Simulation summary

Be segregant at the Σ3 (112)[1-10] STGB in bcc Mo, solute on the Mo site 1.4 Å away from the interface plane, boundary area of 0.73 nm² per solute atom by DFT (r2SCAN) (remark: this method missed its lab check) -> dopant or impurity segregation energy, bulk Mo substitutional site as zero (negative if trapped) -0.18 eV
Hf at the Mo(110)/α-Al2O3(0001) coincidence interface with Al-terminated α-Al2O3, 0.77 nm² of interface per solute atom, surface cell ratio 11:4, relative rotation 7.1°, residual Al2O3 strain 2.4% / -3.9% by DFT (r2SCAN) (remark: not checked against measurements; an idealized interface, with no sites tried inside the Al2O3; the cell's two interfaces act on each other across the thin layer) -> lowest segregation energy, referenced to a substitutional site in bulk Mo (negative values favour segregation) -2.00 eV